Calculations on an O atom (neighbours Ga at 1.84 Å (which has 4 O), Ga at 1.86 Å (4 O), Zn at 1.98 Å (4 O)) in amorphous GaZnO_x (Ga/Zn = 1/1) (melt-quench model no. 7, without defects, 1 eV smearing, energy calibration from the experimental ZnO peak position) with LAK with a full core hole on r2SCAN geometries (remark: such values missed their lab check; a learned potential made the glass) yield a X-ray absorption onset E_onset at the O K edge (0.25 Mb criterion) of 532.81 eV, an absorption-weighted mean photon energy ⟨E⟩ at the O K edge from 528 to 548 eV of 538.66 eV, a location of the 1st of 2 maxima in the O K-edge absorption cross-section of 534.5 eV and an O K-edge photoabsorption peak location (no. 2 of 2) of 536.7 eV.

Calculations on the band of the antisymmetric deformation of CH3 bonded to N (mixed with the umbrella of CH3 bonded to N; 12 modes per cell) at the reacting site after the step Si-H* + Hf(NMe2)4 → Si-Hf(NMe2)3* + HNMe2 on 4H-SiC(0001) slab with one H adsorbed on every first-layer Si atom (1.0 nm² per periodic cell) with GGA-PBEsol (remark: not checked against measurements; the product may have lower forms; rough, from few k-points) yield an I_IR per cell (in-plane, x + y) of 50 km/mol.

Calculations on a S(O) center in monoclinic gallium sesquioxide (O site of threefold coordination bonded to two octahedrally coordinated Ga, +2 charge state, S displaced off the lattice site) with r²SCAN yield an on-site force constant of S along the softest direction of 10.3 eV/Å², an on-site force constant of S along the intermediate principal axis of 19.8 eV/Å² and a largest eigenvalue of the on-site force-constant matrix of S of 24.5 eV/Å².

With ωB97X-D3(BJ), we obtain for the reactant complex for gas-phase oxidative addition of PH₃ to Ru(CO)₄ to give RuH(PH₂)(CO)₄ (spin-zero state) an entropy relative to the separated reactants at 298 K and 1 bar of -153.1 J/(mol K) and a Hirshfeld charge of the first reactant fragment of -0.12 e.

Calculations on a Cl atom (bonded to Al) of intact adsorbed AlMeCl2 on Ir(111) slab with a p(2×2) array of O adatoms in threefold fcc positions (¼ monolayer) (θ = 0.98 nm⁻²) with r2SCAN ΔSCF on r2SCAN+rVV10 geometries (remark: not checked against measurements; at best metastable, as a reacted form is lower) yield a core-level Cl 2p3/2 binding-energy shift (relative to Cl bonded to Al in gaseous AlMeCl2, after adding the adsorbate-free surface's work function) of -2.19 eV, an initial-state part of the Cl 2p3/2 shift (relative to Cl bonded to Al in gaseous AlMeCl2, after adding the adsorbate-free surface's work function) of -0.29 eV and a final-state (screening) part of the Cl 2p3/2 shift (relative to Cl bonded to Al in gaseous AlMeCl2, after adding the adsorbate-free surface's work function) of -1.90 eV.

Calculations on Al on Ge's site next to F on O's site in α-quartz GeO2 (space group P3121) (charge -1, spin 1/2, about C1 symmetry, nucleus: O with 2 Ge at 1.73 to 1.76 Å, 3.29 Å from the atom with the most spin) with PBEsol on HSE06 geometries (remark: this charge is never the stable one) yield an isotropic hyperfine parameter a for ¹⁷O of -15.7 MHz, an axial component of the ¹⁷O hyperfine tensor, (A∥ − A_iso)/2 of -0.55 MHz, a nuclear quadrupole coupling constant of ¹⁷O of -7.31 MHz and a net spin within the atom's Voronoi cell of 0.013 electrons.

Calculations on interstitial Si near the interface of SiO2 on Si3N4 (2.4 Å into the amorphous Si3N4 from interface 1, bonded to 2 N + 1 O + 1 Si at charge +2, bonded to 2 N + 1 Si at charge -2) with r²SCAN (remark: one site in one model; includes a wider rearrangement of the stack; the defect moves or rebonds away from this site; the same calculation in HSE06 missed its lab check) yield a thermodynamic transition level ε(+1/0) relative to the valence band maximum of amorphous Si₃N₄ of 1.04 eV.

With r²SCAN, we obtain for an O atom (bonded to 4 In; 3.58 Å from the defect) at interstitial H (charge +1; as a hydroxyl; nearest metals Zn at 2.4 Å, In at 2.5 Å, Zn at 2.5 Å, Ga at 2.6 Å and Zn at 2.7 Å) in amorphous In-Ga-Zn-O (In:Ga:Zn = 3:2:1) (remark: not checked against measurements; a learned potential made the glass; without the cell's charged background, about 0.2 eV higher per unit of positive charge; with the core hole its sign may differ) a ΔE_B(O 1s, initial state) with respect to the pristine-film O average of 0.08 eV and an initial-state oxygen 1s core-electron binding energy minus that of the same atom without the defect of 0.08 eV.

With r2SCAN+rVV10, we obtain for the band of the Ge-B stretch of BH2 bonded to two Ge (the lower in wavenumber of 2 such; one mode per cell) at the reacting site after the step BH3(g) → BH2* + H* (at the two atoms of one dimer (bare Ge and bare Ge)) on bare Si(001)-2×1 (2.4 nm² per periodic cell) (remark: not checked against measurements; the product may have lower forms) an IR band intensity per simulation cell (electric field along the surface normal) of 0.0 km/mol.

Calculations on the SiH₃–Cl bond-breaking step SiH₃Cl* → SiH₃* + Cl* on Si-terminated Mo₃Si(110) with 3.7 N(CH₃)₂ nm⁻² preadsorbed (slab cell with a surface area of 1.35 nm²) with r2SCAN+rVV10//rev-vdW-DF2 (remark: the same calculation in rev-vdW-DF2 missed its lab check on clean surfaces' barriers; an adsorbed state may be short-lived; the layer rearranges into a higher form than its reference, and a lower one may exist; the search may have missed a lower arrangement of the layer) yield an activation energy (E_a) relative to the adsorbed reactant state of 0.43 eV.

With RPBE//rev-vdW-DF2, we obtain for the dissociation of adsorbed Ru(PF₃)₂ into adsorbed Ru(PF₃) and PF₃ on the Ru/Si-terminated (110) surface of CsCl-structured RuSi bearing 14.4 Si atoms per nm² (slab cell with a surface area of 0.97 nm²) (remark: the surface itself rearranges; the layer rearranges into a higher form than its reference, and a lower one may exist; the barrier may be too high, as the path starts above the reactants' lowest state) an activation energy (E_a) relative to the adsorbed reactant state of 1.49 eV.

Calculations on a surface Mo atom (bonded to H and 10 Mo, and to 2 C of the adsorbate; 0.1 Å above the adsorbate-free surface's top heavy atom) beside intact adsorbed (2,4-dimethylpentadienyl)(ethylcyclopentadienyl)ruthenium on pristine molybdenum (110) substrate (θ = 0.89 nm⁻²) with r2SCAN ΔSCF on r2SCAN+rVV10 geometries (remark: its lab check passed, but had no case like this; partly dissociated, with a bond stretched by over 18%) yield a Mo 3d5/2 binding energy (referenced to the Fermi level, calibrated to one measured line) of 227.91 eV, a Mo 3d5/2 BE shift from the substrate signal of 0.02 eV, a Mo 3d5/2 initial-state shift vs. the substrate line of 0.19 eV and a core-hole screening contribution to the Mo 3d5/2 BE shift relative to the substrate signal of -0.17 eV.

Calculations on an O vacancy near the interface of Al2SiO5 on GaN(0001) (1.1 Å into the amorphous Al2SiO5 from interface 2, the N face, (000-1), of GaN against Al2SiO5, total charge 0, reaction: among the atoms of the O vacancy + H2, a step that breaks Al-Si and H-H and forms Al-H, Al-H, Al-H, O-Si and Si-H) with r²SCAN (remark: one path at one site in one model; a more direct path may be much lower; not checked against measurements) yield an activation barrier in the forward direction of 1.83 eV and a reverse activation energy of 2.03 eV.

With HSE, we obtain for the (Zn(Al)–Cl(O)) defect complex in alpha-aluminum(III) oxide (charge +1, spin 1/2, about C1 symmetry, nucleus: Zn with 3 O at 1.84 to 1.90 Å and 1 Cl at 2.41 Å, part of the defect, 2.77 Å from the atom with the most spin) (remark: the isotropic part lacks core polarization) a ⁶⁷Zn Fermi contact parameter a of -2.94 MHz and a ⁶⁷Zn anisotropic hyperfine constant b (A∥ = a + 2b) of 0.59 MHz.

With r2SCAN+rVV10, we obtain for CoCp2 adsorbed on fluorinated rutile TiO2(110), with 5.2 terminal F and 5.2 bridging F per nm² (coverage 0.87 per nm², intact) (remark: a self-trapped state could be lower; the gap nearly closes, so it's sensitive to the cell and method; the surface is metastable, as it has a lower form) a net QTAIM charge of the adsorbate of 0.98 e, a vacuum level shift upon adsorption of -3.52 eV and an adsorbate spin magnetic moment from Hirshfeld partitioning (absolute value) of 0.00 μB.

With RPBE on r2SCAN geometries, we obtain for vanadium interstitial migration in cubic trinickel silicide (space group Pm3̄m) (remark: not checked against measurements) a migration energy in the (010) plane of 0.75 eV, an upper bound on the 3D migration barrier of 0.95 eV and a highest saddle-point energy along the V diffusion path relative to bulk V of 4.21 eV.

Calculations on the gas-phase abstraction Cu(hfac)(vtms) + CH3 → Cu(Si(CH2)(CH3)2(CHCH2))(hfac) + CH4 (hfac: hexafluoroacetylacetonate, vtms: vinyltrimethylsilane, SiC5H12) with transition-state theory with Eckart tunneling on ωB97M-V//ωB97X-D3(BJ) (remark: not checked against measurements) yield a base-10 logarithm of the limiting high-pressure rate constant k_∞ in cm³ molecule⁻¹ s⁻¹ at 100 °C of -19.2, a base-10 logarithm of the limiting high-pressure rate constant k_∞ in cm³ molecule⁻¹ s⁻¹ at 200 °C of -18.2, a base-10 logarithm of the limiting high-pressure rate constant k_∞ in cm³ molecule⁻¹ s⁻¹ at 300 °C of -17.5 and a base-10 logarithm of the limiting high-pressure rate constant k_∞ in cm³ molecule⁻¹ s⁻¹ at 400 °C of -16.9.

With B3LYP-D4/C-PCM, we obtain for the aqueous cleavage of the Zn-O bond of Zn(OH)(H2O)2-OZn(OH)(H2O)2 (a cluster model of an oxide of In, Ga, Zn or Sn, such as IGZO or ITO) by two HF (explicit solvation by 3 extra waters, 1 molar etchant in preassociated form, bond from metal to entering group formed first) (remark: this method missed its lab check; the metal has fewer neighbors than in many solids, so may react far more easily than its film; the metal may hold too few waters; ωB97M-V's barriers on metals are below measured ones; forms with a further bridge, which can be much lower, were left out) a Gibbs energy change at 25 °C on going from the structure at the foot of the ωB97M-V barrier to the one at its top of 11.7 kJ/mol.

With HSE06-D3(BJ)//r2SCAN+rVV10, we obtain for the reaction O-TaCl4* + AlHMe2 → O-TaHCl3* + AlMe2Cl (ligand swap with a co-reactant; following O-H* + TaCl5 → O-TaCl4* + HCl; the grafted Ta is bonded to one O and one OH of the surface) on α-cristobalite SiO2(101) with 4.9 single silanols per nm² (1.63 nm² cell) (remark: not checked against measurements) an overall reaction energy, from separated reactants to separated products of -0.44 eV, an overall reaction energy at the best site found, separated reactants to separated products of -0.52 eV, an energy of the adsorbed products relative to the separated reactants, before desorption of -1.75 eV and a desorption energy of the volatile product of 1.32 eV.

With r2SCAN+rVV10, we obtain for the etch step *ZnF2 + *O + HF(g) + H2O(g) → *ZnF2-F + *O-H + H2O(g), where F is shared with Zn and Zn (HF splitting its H-F bond over ZnF2 and O, with H2O as the proton's relay) on fluorinated wurtzite ZnO(0001), with 5.6 bridging F per nm² (1.08 nm² slab cell) (remark: not checked against measurements; a higher saddle may lie on the way; other bonds change too; the barrier may be largely the molecule's release from another site; the polar slab has an unscreened field) a maximum energy climb along the path through desorption, from any state to a later one of 1.29 eV.

Calculations on an ordered monolayer of the sulfonic acid C8H18O3S (R-SO3H → RSO3* + H*, R = octyl, H* on a surface anion) on clean (101̄0) facet of AlN (2.59 molecules per square nanometre, with 2 in the computational cell) with optB88-vdW on rev-vdW-DF2 geometries (remark: this kind of calculation missed its lab check; such changes were mostly too negative) yield a ΔΦ (vacuum level shift, no band bending) of -0.33 eV.

Calculations on the (Y(Zr)–Si(Zr)) defect complex in monoclinic zirconium(IV) oxide (charge -1, C1 symmetry, local vibrational mode: the highest of 3) with r²SCAN (remark: its lab check passed, but had no case like this) yield a harmonic vibrational frequency shift on substituting ³⁰Si for the defect's ²⁸Si of -11.8 cm^-1 and a ¹⁶O → ¹⁸O isotope shift of the harmonic frequency for an O atom 1.64 Å from the defect Si atom of -7.3 cm^-1.

Calculations on the band of the scissor of CH2 bonded to C and Si (one mode per cell) at the reacting site after the step O-H* + Si(nPr)Cl3 → O-Si(nPr)Cl2* + HCl on hydroxylated monoclinic HfO2(-111), with 2.3 terminal OH and 2.3 bridging OH per nm² (1.3 nm² cell) with GGA-PBEsol (remark: not checked against measurements; the product may have lower forms) yield an IR band intensity per simulation cell (electric field along the surface normal) of 1.3 km/mol.

Calculations on F_i in a-In-Zn-O (In:Zn = 1:3) (q = -1, fluoride, d(F–Zn) = 1.96 Å, 2.05 Å) with r²SCAN (remark: a learned potential made the glass) yield a maximum harmonic wavenumber ν̃_max of the defect atoms, host held fixed of 410 cm^-1.

Calculations on a Re(Al) center in cubic rhodium aluminide (space group Pm3̄m) (chemical-potential range limited by precipitation of the pure elements or by vacancies forming spontaneously, without other compounds as competing phases) with RPBE on r2SCAN geometries (remark: not checked against measurements) yield a Re impurity formation energy in the Rh-rich limit, referenced to bulk Re of 2.17 eV and a Re impurity formation energy in the Al-rich limit, referenced to bulk Re of 3.76 eV.

With G0W0@ωB97X-D3(BJ)//ωB97X-D3(BJ), we obtain for gaseous Mo(cod)(CO)3 (name: tricarbonyl(1,5-cyclooctadiene)molybdenum) (remark: not checked against measurements) a binding energy of occupied level 13 counted down from the HOMO, degenerate levels counted once of 14.7 eV, a binding energy of occupied level 14 counted down from the HOMO, degenerate levels counted once of 14.8 eV, a binding energy of occupied level 15 counted down from the HOMO, degenerate levels counted once of 15.2 eV, a binding energy of occupied level 16 counted down from the HOMO, degenerate levels counted once of 15.9 eV, a binding energy of occupied level 17 counted down from the HOMO, degenerate levels counted once of 16.9 eV and a binding energy of occupied level 18 counted down from the HOMO, degenerate levels counted once of 17.5 eV.

With ωB97M-V/SMD//B3LYP-D4, we obtain for the reaction HOCl + SiH₃(GeH₃) → HCl + GeH₂(OH)(SiH₃) in aqueous solution (1 M undissociated species in pure water, implicit solvent only) (remark: checked against only a few measurements) a G(products) − G(reactants) at 25 °C of -266.6 kJ/mol and a ΔE_rxn (electronic) of -272.6 kJ/mol.

Calculations on SiH₃CH₃_ad on the Si termination of tetragonal WSi₂(112) already bearing Cl adatoms at an areal density of 8.0 nm⁻² (slab cell with a surface area of 1.24 nm²) with rev-vdW-DF2 (remark: this method missed its lab check on clean surfaces; the surface itself rearranges; the layer rearranges into a lower form than its reference; may include a further rebuilding of the surface) yield an adsorption energy (negative values indicate binding) of -0.28 eV and a ΔΔE_ads vs. clean surface (positive = weaker binding) of 0.04 eV.

Calculations on an ordered monolayer of the amine C12H27N (R-NH2 → RNH2*, R = dodecyl) on clean (110) facet of RuO₂ (5.1 molecules per square nanometre, with 2 in the computational cell) with rev-vdW-DF2 (remark: not checked against measurements; r2SCAN+rVV10's magnetism here may be an artefact; not every molecule is bonded to the surface; without spin, though the layer may be magnetic) yield a reaction energy per molecule relative to the uncoated surface and gas-phase molecules (negative = favorable) of -2.28 eV and a ΔE_rxn per unit area (vs uncoated surface + gas, negative if exothermic) of -11.6 eV/nm².

With r²SCAN, we obtain for wurtzite GaN co-doped with Be (4.17% of cation sites) and Hf (4.17% of cation sites) (cell and ions relaxed to zero stress, one Ga₄₄Be₂Hf₂N₄₈ SQS cell, single ferroelectric domain) (remark: not checked against measurements) an elastic stiffness constant C11 of 348 GPa, an elastic stiffness constant C12 of 131 GPa, an elastic stiffness constant C13 of 100 GPa, an elastic stiffness constant C33 of 376 GPa and an elastic stiffness constant C44 of 94 GPa.

Calculations on gas-phase N₂H₄ activation by RuCl₄ through oxidative addition to yield Ru(NH₂)₂Cl₄ with transition-state theory with Eckart tunneling on PBE0-D3(BJ)//ωB97X-D3(BJ) (remark: the same calculation in ωB97M-V missed its lab check on rates; a ground state's spin is unsure; spin-contaminated; needs a change of spin, so may be far slower; may be far slower at low pressure; the pair may be trapped as a complex) yield a triplet-channel log₁₀[k_∞(100 °C)/(cm³ molecule⁻¹ s⁻¹)] of -19.1, a triplet-channel log₁₀[k_∞(200 °C)/(cm³ molecule⁻¹ s⁻¹)] of -17.9, a triplet-channel log₁₀[k_∞(300 °C)/(cm³ molecule⁻¹ s⁻¹)] of -17.1 and a triplet-channel log₁₀[k_∞(400 °C)/(cm³ molecule⁻¹ s⁻¹)] of -16.4.

Calculations on the etch step (*N)SiF3 + CHF3(g) → *N(CHF2) + SiF4(g) (CHF3 breaking the last Si-N back bond; once the site has reacted with 2 HF) on amorphous Si3N4 with 4.3 F and 4.3 NH per nm² (at the Si that starts bonded to F at 1.57, F at 1.58, F at 1.58 and N at 1.67 Å, whose 1.67 Å bond breaks, 1.16 nm² cell) with r2SCAN+rVV10 (remark: this method missed its lab check on barriers; its edge-sharing tetrahedra may be unusually reactive; one patch of a glass that a learned potential made; one site of one small amorphous model; the surface is metastable, as it has a lower form) yield an activation energy from the adsorbed state of 2.77 eV, a transition-state energy relative to the separated reactants of 2.34 eV, a ΔE‡_rev (adsorbed products → TS) of 3.32 eV and an overall activation barrier including desorption (largest uphill energy difference from any state to a later one) of 2.77 eV.